| crystal | symmetry | system | functional | remark | result | experiment |
|---|---|---|---|---|---|---|
| tetragonal La$_5$Ag$_2$Sb | I4/mcm, #140 | Mg-for-Ag substitution (Mg$_{Ag}$), 1 in 8 | hybrid DFT (HSE06) | - | N(E) within ~0.4 eV of E$_F$ 0.926 states/eV per atom | - |
| FrCuAs | C2/m | (010) surface, 8.3 Å film | PET-MAD-S 1.6 (machine-learned potential) | - | surface energy 0.69 J m-2 | - |
| monoclinic Ti$_8$Al$_2$CN$_3$O$_2$ | Cm, #8 | - | DFT (r2SCAN) | - | N(E) within ~0.4 eV of E$_F$ 0.392 states/eV per atom; mixing energy relative to Ti$_4$AlC$_2$O and Ti$_4$AlN$_2$O in the P$\bar{6}$m2 structure -13.17 meV/atom | - |
| orthorhombic Au$_3$Sb$_2$ | Ibam, #72 | (010) face, 11.3 Å film | hybrid DFT (HSE06) | - | theoretical E$_{gap}$ 0.00 eV | - |
| orthorhombic AlB$_2$PAs$_2$ | Imm2, #44 | neutral antisite P on the As sublattice (P$_{As}$), 30-atom cell, from the pure elements | DFT (r2SCAN) | - | E$_{form}$ -0.41 eV | - |
| Si4PN3 | C2/m | - | r²SCAN0 | doubtful: it includes the strain energy of another functional's geometry | mixing energy relative to SiN and SiP in the Pnnm structure 297.5 meV/atom | - |
| monoclinic ordered ZnSnSi$_{0.5}$Ge$_{0.5}$O$_5$ | C2, #5 | - | LAK | doubtful: it includes the strain energy of another functional's geometry | E$_f$ -2.11 eV per atom | - |
| triclinic LiC$_2$HO$_2$ | P$\bar{1}$, #2 | (110) face, 8.9 Å film | hybrid DFT (HSE06) | - | electron affinity 3.14 eV | - |
| Co$_{2}$NdB$_{2}$ | #139 | - | DFT-PBEsol | - | magnetization M 0.62 μB per atom | saturation moment per atom 0.252 μB |
| wurtzite-derived beryllium silicon nitride | - | (100) face, 12.4 Å film | SCAN | doubtful: it includes the strain energy of another functional's geometry | surface energy 2.65 J m-2 | - |
| InGa2P3 | Pmn21 | Ge substituting for P (next to 1 Ga and 3 In), 1 in 12 | hybrid DFT (HSE06) | doubtful: it includes the strain energy of another functional's geometry | energy of substitution 1.82 eV | - |
| orthorhombic Sc$_2$Co$_2$Si | Immm, #71 | - | DFT-PBEsol | - | incompressibility 141 GPa | - |
| orthorhombic vanadium oxydifluoride | Pnn2, #34 | - | M08-HX | doubtful | theoretical largest energy gap near the Fermi level 8.299 eV | - |
| trigonal Mg$_2$Ga | P31c, #159 | Ge-for-Ga substitution (Ge$_{Ga}$) (9-fold site), 1 in 18 | DFT-PBEsol | doubtful: the cells may differ in a second way, such as a distortion that only some of them made, so their differences needn't come from the stated change | energy of substitution -0.07 eV | - |
| tetragonal Hf$_2$ZrC$_3$ | I4/mmm, #139 | (110) face, 4.6 Å film | DFT (r2SCAN) | doubtful | work function φ 3.05 eV | - |
| tetragonal CaNi$_4$Si$_2$ | P4$_2$/mnm, #136 | (001) face, 7.2 Å film | SCAN+rVV10 | doubtful: it includes the strain energy of another functional's geometry | surface energy 2.19 J m-2 | - |